Compound; Space group; Functional; Remark; Theoretical band gap [eV]
monoclinic Sn2MoO6; P21/c; HSE06; -; 1.86
tetragonal Ga2CS; I-42d; evGW0; -; 2.83
Sm6SbO12; R-3; r²SCAN; 4f levels left out; 0.66
sulvanite Cu3NbTe4; P-43m; DD-r2SCANH with spin-orbit coupling; -; 1.58